DFT results

ScIn2GaO6 (space group R3) / PBEsol (remark: doubtful) / hole mass (harmonic mean over directions): 1.886 m_e